First-principles data

| compound | symmetry | case | theory | remark | result |
|---|---|---|---|---|---|
| ZrTiMo2Ge2 | Pmn21 | - | r2SCAN | - | theoretical density 7.907 g cm⁻³; average distance from each atom to its closest neighbor 2.609 Å; unit-cell edge length a 3.487 Å; length of lattice vector b 6.927 Å; c 8.282 Å; mean nearest-neighbour (NN) distance of zirconium for a coordination number of 15 3.100 Å |
| CsCl-type YAl | - | (110) surface plane, 12.6 Å thick film | PBEsol | - | DOS near EF (about ±0.2 eV) 0.522 states/eV per atom |
| Ta3NbRu4 | P4/mmm | - | OFR2 | doubtful: it includes the strain energy of another functional's geometry | enthalpy of formation -0.28 eV atom⁻¹ |
| AgZn2GaO4 | I-42m | (100) surface plane, 12.0 Å thick film | PBEsol | - | γ_surf 1.21 J m⁻² |
| Co2GaAl | Fm-3m | - | PBEsol+DMFT | - | largest lasting magnetic moment of any d shell in the paramagnetic regime 0.173 μB; max. instantaneous d moment 1.341 μB; quasiparticle mass renormalisation 1.436 |
| Hf5Se7Te3 | Cm | neutral Te interstitial, 30-atom cell, from the pure elements | r²SCAN+rVV10 | - | E_form 2.29 eV |
| Cs2VF4 | I4/mmm | (001) surface, 21.9 Å film | vdW-DF2 | not the ground state; doubtful: the k-mesh, or the interpolation on it, may be too coarse | net magnetic moment μ 0.43 μB/atom |
| TaTiP2 | Pc | - | PET-OMat-S (machine-learned potential) | - | Hill shear modulus 89.44 GPa; E_VRH 227.4 GPa; frequency of the highest optical mode at Γ in the computed cell 385.4 cm-1; E_mix (ref. TiP and TaP, both I41md) -12.91 meV atom⁻¹; isotropic Poisson ratio (VRH) 0.271; polycrystalline P-wave velocity 6.093 km s⁻¹ |
| Mo15Si2Sb10 | Cm | middle one of the dopant pairs | r²SCAN+SOC | doubtful: it includes the strain energy of another functional's geometry | pair interaction energy (negative = attractive) -0.102 eV |
| AuCu4 | I4/mmm | - | PET-OMat-S (machine-learned potential) | without LO-TO splitting | highest optical phonon frequency at Γ 230 cm-1 |
| Mg2AgGaS4 | I-42m | - | PBEsol | - | compression modulus 64 GPa |
| MoVS3Se | - | I_S center (site 2 of 3) in a sheet, x_I = 8.33% | HSE06 | doubtful | WF 6.06 eV |
| Cr4N | Fdd2 | (010) surface plane, 9.2 Å thick film | r2SCAN | - | DOS near EF (about ±0.2 eV) 0.874 states/eV per atom |
| ZrRhAl2 | P4/mmm | neutral Zr_i center, 32-atom supercell, elemental reference states | PET-OMat-S (machine-learned potential) | - | E_form 4.40 eV |
| Ru4Pd4Sb3As | P-43m | - | PET-OMAD-S (machine-learned potential) | - | volume per atom 17.5 Å3/atom |
| Mg3VRh4 | P4/mmm | (110) surface plane, 10.8 Å thick film | r2SCAN | - | DOS near EF (about ±0.2 eV) 0.547 states/eV per atom; spin polarisation near the Fermi level 3.25 %; highest spin moment of any atom 1.576 μB |
| Ba3Al2GeSi | Imm2 | - | PBEsol | - | enthalpy of formation -0.45 eV atom⁻¹ |
| AlBP2 | Pmn21 | (100) surface plane, 8.6 Å thick film | HISS | doubtful: it includes the strain energy of another functional's geometry | γ_surf 0.69 J m⁻² |
| Au6CuInSn8 | P-3m1 | neutral V_Au center (next to 1 Au and 6 Sn), 48-atom host supercell | r2SCAN | - | DOS near EF (about ±0.4 eV) 0.359 states/eV per atom |
| NiCu5 | P-3m1 | (10-10) surface plane, 4.3 Å thick film | PET-OMat-S (machine-learned potential) | - | γ_surf 1.75 J m⁻² |
| beta-Y2Si2O7 | C2/m | Cu substituting for Si, 1 in 6 | MACE-MPA-0 (machine-learned potential) | - | energy of substitution 9.49 eV |
| GeSi7 | R3m | In substituting for Si (site 12 of 14), 1 in 42 | MACE-MPA-0 (machine-learned potential) | - | energy of substitution 1.02 eV |
| η-AuSn4 | Ccce | - | HSEsol | - | DOS near EF (about ±0.2 eV) 0.379 states/eV per atom |
| CsLiSeO4 | F-43m | - | HSE06 | doubtful | orientationally averaged effective hole mass (harmonic average) 2.446 m_e |
| BaLaNiRuO6 | I-4 | (100) surface plane, 8.3 Å thick film | r2SCAN | - | net magnetic moment μ 0.50 μB/atom |
| CaMg5Pt6 | Cmmm | Pb_Mg center (site 2 of 3), substitution level 1/15 | optPBE-vdW | - | DOS near EF (about ±0.4 eV) 0.254 states/eV per atom |
| PtNi2Al3 | P-3m1 | - | r2SCAN | - | unit-cell edge length a 4.152 Å; c 10.21 Å; theoretical density 8.572 g cm⁻³; average distance from each atom to its closest neighbor 2.488 Å; minimum interatomic distance 2.442 Å |
| Y6CSe3S2 | C2/m | - | SCAN+rVV10 | doubtful: it includes the strain energy of another functional's geometry | enthalpy of formation -1.98 eV atom⁻¹ |
| InGa3AlSb5 | Cm | - | GAM | - | calculated VBM–CBM gap 0.20 eV |
| NiCu2Zn3 | P-3m1 | - | MS-B86bl | - | DOS near EF (about ±0.4 eV) 0.346 states/eV per atom |
| YAl4Sn | F-43m | neutral Y_Sn center, 48-atom supercell, elemental reference states | r2SCAN | - | E_form -2.59 eV |
| PdPt3S8 | C2/m | - | HSE06 | doubtful: it includes the strain energy of another functional's geometry | enthalpy of formation -0.08 eV atom⁻¹ |